formula, symmetry, method, heat of formation [eV/atom]
Ca2 Ge1 Si1 Sr2, Imma, PBEsol, -0.51